First-principles data

r2SCAN predicts that phosphorus-site antimony (Sb_P) in cubic BaIrP (#198) (1 in 16) has a unit-cell edge length a of 6.537 Å, an average distance from the impurity site to the 3 nearest atoms of 2.592 Å and a relative change in volume per atom of 1.650 %.
r2SCAN gives tetragonal GaGeV4 (#123) a unit-cell edge length a of 3.153 Å, a c lattice constant of 8.196 Å, a mass density of 7.054 g/cm³, a mean NN distance of 2.582 Å and a shortest nearest-neighbor distance of 2.548 Å.
PBEsol predicts that Zr substituting for Hf (site 4 of 4) in Hf4TiV2N7 (R3m) (25% Zr) (remark: not the ground state; doubtful) has a unit-cell edge length a of 3.095 Å, a c lattice constant of 52.32 Å, an average distance from the impurity site to the 6 nearest atoms of 2.257 Å and a relative change in volume per atom of 0.449 %.
r2SCAN predicts that tetragonal Ba2O6RuTi (#123) has a unit-cell edge length a of 3.979 Å and a c lattice constant of 8.038 Å.